Simulation summary

PtZn2Ge in P63/mmc, (0001) in-plane biaxial strain of +3% by DFT-r2SCAN -> out-of-plane strain ε⊥ for the (0001) orientation -1.180 %
CdTaNi2 in P4/mmm by DFT-r2SCAN -> ΘD (elastic) 305.9 K
Au2ZnSiS2Te2 in C2 by HSE12s -> strong optical absorption onset E_onset at 10 μm⁻¹ 2.557 eV, reflectance R at λ = 589 nm 28.96 %, RI at 589 nm 3.330, k (589 nm) 0.002, RI at 193 nm 1.855, k (193 nm) 1.952
Eu2CN2Cl2 in C2/m by DFT-HSE06 (remark: doubtful: it includes the strain energy of another functional's geometry) -> heat of formation -1.64 eV atom⁻¹
KCu4S3 in P4/mmm by HSE03 -> volume 17.8 Å³ per atom
Al5PBi2Sb2 in I-4m2 by N12 (remark: doubtful: it includes the strain energy of another functional's geometry) -> heat of formation 0.06 eV atom⁻¹
C22H14N2 in P21/c by HSE06+D3(BJ) -> theoretical VBM–CBM gap 2.87 eV
ScNi2Zn in P4/mmm by PET-OMat-S (machine-learned potential) -> C44 61.66 GPa, Poisson's ratio (Voigt–Reuss–Hill average) 0.326